Calculated properties

At the TM level, YCr2Si2 [I4/mmm, no. 139] (under biaxial strain of -1% in the (001) plane) shows a magnetic moment of 0.0 μB/atom. According to GGA-PBEsol, UGa [P-6m2] (remark: doubtful) has a magnetic moment of 0.2 μB/atom. At the LDA level, Mn2Li3Au3 [Pmmm, no. 47] (remark: not the ground state) shows a magnetic moment of 1.0 μB/atom. At the HSE level, Rh2CoPtAl4 [R-3m] (-2% biaxial strain in the (0001) plane) shows a magnetic moment of 0.2 μB/atom. According to OFR2, FeCo3Ni4 [Immm] (+1.6% biaxial strain in the (100) plane) has a magnetic moment of 1.3 μB/atom. At the LDA level, Fe6AlSi [P4/mmm, no. 123] shows a magnetic moment of 1.7 μB/atom. Measurements on Fe3Al0.5Si0.5 (alloy, Fm-3m) find a saturation moment per atom of 1.18 μB (spontaneous magnetisation at 300 K, vibrating sample magnetometer). At the HSEsol level, PuIn2 [Cmmm, no. 65] (under biaxial strain of +1.5% in the (100) plane) (remark: not the ground state) shows a magnetic moment of 0.0 μB/atom. At the N12-SX level, ErAgTe2 [P-42_1m, no. 113] shows a magnetic moment of 0.8 μB/atom. According to GGA-PBEsol, rhombohedral lanthanum ferrite [R-3c, no. 167] (uniaxially strained by -1% along [11-20]) has a magnetic moment of 0.6 μB/atom. When unstrained LaFeO3 (orthorhombic perovskite, Pnma) is measured, the saturation moment per atom is 0.0088 μB (single crystal, in a saturating field, weak ferromagnetic moment of canted antiferromagnet). According to PBEsol+SOC, Mn2FeAl3 [P4/mmm, no. 123] (under biaxial strain of -2% in the (001) plane) has a magnetic moment of 0.0 μB/atom. At the r²SCAN-L level, MnSnS3 [P2_1/m, no. 11] (AFM, alternating (010) planes) shows a magnetic moment of 0.0 μB/atom. According to GGA-PBEsol, MgCoIrSn [F-43m, no. 216] has a magnetic moment of 0.1 μB/atom.